Simulation summary

LAK on r2SCAN geometries predicts that an O atom (bonded to 2 In and 2 Zn; 3.26 Å from the defect) at interstitial H (charge -1; as H on metal; nearest metals Zn at 1.7 Å, In at 2.0 Å, Zn at 2.5 Å, Ga at 3.1 Å and Zn at 3.1 Å) in amorphous mixed oxide of indium, gallium and zinc in the atomic proportions 1:1:2 (remark: such values missed their lab check; a learned potential made the glass; usually not the lowest form at this charge) has a quadrupole coupling C_Q of ¹⁷O of -3.70 MHz. DFT-r2SCAN gives an O atom (bonded to 2 In and 1 Ga; 3.77 Å from the defect) at interstitial H (charge -1; as H on metal; nearest metals Ga at 1.6 Å, Ga at 2.5 Å, In at 2.7 Å, Ga at 3.2 Å and Ga at 3.8 Å) in amorphous InGaZnO4 of low density (5.24 g/cm³) (remark: such values missed their lab check; a learned potential made the glass; usually not the lowest form at this charge) a quadrupole coupling C_Q of ¹⁷O of 5.36 MHz and a field-gradient asymmetry η of 0.49. HSE06 on r2SCAN geometries predicts that an O atom (bonded to 3 In; 3.22 Å from the defect) at interstitial H (charge -1; as a hydroxyl; nearest metals In at 2.4 Å, In at 2.5 Å, In at 2.6 Å, Ga at 2.9 Å and In at 2.9 Å) in In-Ga-O in the amorphous phase (In:Ga at. ratio 3:1) (remark: such values missed their lab check; a learned potential made the glass; it may ionize in a larger cell; metals trap two of the electrons, and in HSE06 such forms are almost never as stable as charge +1) has a quadrupole coupling C_Q of ¹⁷O of 5.29 MHz. DFT-r2SCAN gives an O atom (bonded to 3 Ga; 2.94 Å from the defect) at an O vacancy holding one H (charge +1; as H on metal; the missing O was bonded to 2 In and 1 Ga; nearest metals Ga at 1.9 Å, In at 2.2 Å, In at 2.4 Å, Ga at 3.0 Å and Ga at 3.4 Å) in amorphous In-Ga oxide (In:Ga = 1:2) (remark: such values missed their lab check; a learned potential made the glass) a quadrupole coupling C_Q of ¹⁷O of 6.27 MHz and a field-gradient asymmetry η of 0.07. DFT-r2SCAN predicts that an O atom (bonded to 4 Zn; 3.75 Å from the defect) at an O vacancy holding one H (charge +1; as H on metal; the missing O was bonded to 1 In, 1 Ga and 1 Zn; nearest metals Ga at 2.0 Å, Zn at 2.0 Å, In at 2.2 Å, In at 3.2 Å and In at 3.3 Å) in amorphous mixed oxide of indium, gallium and zinc in the atomic proportions 4:2:3 (remark: such values missed their lab check; a learned potential made the glass; includes a lasting rearrangement of the glass) has a quadrupole coupling C_Q of ¹⁷O of 1.61 MHz and a field-gradient asymmetry η of 0.79. HSE06 on r2SCAN geometries gives an O atom (bonded to 3 In and 1 Zn; to 2 In and 1 Zn without the defect; 3.61 Å from the defect) at interstitial H (charge -1; as a hydroxyl; nearest metals Ga at 2.4 Å, In at 2.7 Å, In at 2.7 Å, In at 2.8 Å and In at 2.8 Å) in amorphous In-Ga-Zn oxide (In:Ga:Zn = 2:1:1) (remark: such values missed their lab check; a learned potential made the glass; metals trap two of the electrons, and in HSE06 such forms are almost never as stable as charge +1) a quadrupole coupling C_Q of ¹⁷O of 3.87 MHz. LAK on r2SCAN geometries predicts that an O atom (bonded to 1 In and 3 Zn at 1.99 to 2.11 Å) in amorphous mixed oxide of indium, gallium and zinc in the atomic proportions 5:1:6 (pristine structure from quench run 4) (remark: such values missed their lab check; a learned potential made the glass) has a quadrupole coupling C_Q of ¹⁷O of -2.25 MHz. LAK on r2SCAN geometries predicts that an O atom (bonded to 3 In and 1 Ga at 1.84 to 2.57 Å) in amorphous mixed oxide of indium, gallium and zinc in the atomic proportions 2:2:1 (pristine structure from quench run 1) (remark: such values missed their lab check; a learned potential made the glass) has a quadrupole coupling C_Q of ¹⁷O of 3.78 MHz. DFT-r2SCAN predicts that an O atom (bonded to 1 In and 3 Zn at 2.01 to 2.12 Å) in amorphous mixed oxide of indium, gallium and zinc in the atomic proportions 1:3:2 (pristine structure from quench run 4) (remark: such values missed their lab check; a learned potential made the glass) has a quadrupole coupling C_Q of ¹⁷O of -3.15 MHz and a field-gradient asymmetry η of 0.38. HSE06 on r2SCAN geometries predicts that an O atom (bonded to 4 In; 3.05 Å from the defect) at interstitial H (charge -1; as H on metal; nearest metals In at 1.9 Å, In at 2.0 Å, In at 2.9 Å, In at 3.0 Å and In at 3.2 Å) in amorphous In2O3 (remark: such values missed their lab check; a learned potential made the glass; usually not the lowest form at this charge) has a quadrupole coupling C_Q of ¹⁷O of -3.50 MHz. DFT-r2SCAN predicts that an O atom (bonded to 1 In, 1 Ga and 1 Zn; 3.26 Å from the defect) at interstitial H (charge -1; as a hydroxyl; nearest metals Zn at 2.3 Å, In at 2.6 Å, Ga at 2.7 Å, In at 2.8 Å and Ga at 2.8 Å) in amorphous mixed oxide of indium, gallium and zinc in the atomic proportions 1:1:4 (remark: such values missed their lab check; a learned potential made the glass; it may ionize in a larger cell; metals trap two of the electrons, and in HSE06 such forms are almost never as stable as charge +1) has a quadrupole coupling C_Q of ¹⁷O of 4.42 MHz and a field-gradient asymmetry η of 0.55. HSE06 on r2SCAN geometries predicts that an O atom (bonded to 2 In and 2 Zn; 2.78 Å from the defect) at interstitial H (charge -1; as a hydroxyl; nearest metals Zn at 2.3 Å, Zn at 2.5 Å, In at 2.7 Å, In at 2.9 Å and In at 2.9 Å) in amorphous In-Zn oxide (In:Zn = 2:1) (remark: such values missed their lab check; a learned potential made the glass; it may ionize in a larger cell; metals trap two of the electrons, and in HSE06 such forms are almost never as stable as charge +1; includes a lasting rearrangement of the glass) has a quadrupole coupling C_Q of ¹⁷O of -1.17 MHz. HSE06 on r2SCAN geometries gives an O atom (bonded to 1 Ga and 2 Zn; 3.38 Å from the defect) at an O vacancy holding one H (charge -1; as H on metal; the missing O was bonded to 2 Ga and 1 Zn; nearest metals Ga at 1.9 Å, Zn at 1.9 Å, Ga at 2.4 Å, Zn at 3.2 Å and Ga at 3.3 Å) in Ga-Zn-O in the amorphous phase (Ga:Zn at. ratio 1:1) (remark: such values missed their lab check; a learned potential made the glass; metals trap two of the electrons, and in HSE06 such forms are almost never as stable as charge +1) a quadrupole coupling C_Q of ¹⁷O of 5.66 MHz. HSE06 on r2SCAN geometries predicts that an O atom (bonded to 1 In, 2 Ga and 1 Zn at 1.85 to 2.36 Å) in amorphous mixed oxide of indium, gallium and zinc in the atomic proportions 3:1:2 (pristine structure from quench run 6) (remark: such values missed their lab check; a learned potential made the glass) has a quadrupole coupling C_Q of ¹⁷O of -2.87 MHz. HSE06 on r2SCAN geometries predicts that an O atom (bonded to 3 In and 1 Ga; 3.66 Å from the defect) at an O vacancy (charge +2; the missing O was bonded to 3 In; nearest metals In at 1.9 Å, In at 2.3 Å, In at 2.4 Å, In at 3.1 Å and Ga at 3.2 Å) in In-Ga-O in the amorphous phase (In:Ga at. ratio 1:1) (remark: such values missed their lab check; a learned potential made the glass) has a quadrupole coupling C_Q of ¹⁷O of 3.48 MHz. HSE06 on r2SCAN geometries gives an O atom (bonded to 1 In, 1 Ga and 2 Zn; 3.70 Å from the defect) at an O vacancy (charge 0; the missing O was bonded to 2 In and 2 Zn; nearest metals Zn at 1.7 Å, Zn at 1.8 Å, In at 2.4 Å, In at 2.7 Å and Zn at 2.7 Å) in amorphous mixed oxide of indium, gallium and zinc in the atomic proportions 5:1:3 (remark: such values missed their lab check; a learned potential made the glass) a quadrupole coupling C_Q of ¹⁷O of -1.59 MHz.